Computed values

## amorphous Ta2O5, reaction Ta-O + HBr → Ta-Br + H-O of one molecule with one Ta-O bond, at one 1.9 Å bond picked for a low transition state and for a low product, with the attacked Ta bonded to 5 O, and the leaving O to 2 Ta at an angle of 147° to the bond, in the product
r2SCAN+rVV10 results
remark: a learned potential made the glass; other bonds change too; the attacked bond doesn't fully break
Bader charge of the attacked Ta: 2.91 e
Bader charge of the leaving O: -1.31 e
Bader charge of the molecule's Br: -0.57 e
Bader charge of the transferred H: 0.66 e